formula  space group  theory  remark  mixing energy relative to Fe$_{3}$Zn and Fe$_{3}$Cd in the P4/mmm structure [meV per atom]
intermetallic Fe$_{9}$ZnCd$_{2}$  Cmmm, No. 65  rev-vdW-DF2  doubtful: it includes the strain energy of another functional's geometry  67.47
intermetallic Fe$_{9}$Zn$_{2}$Cd  Cmmm, No. 65  DFT (PBEsol)  doubtful: the cell and its end members may not have kept one structure  31.64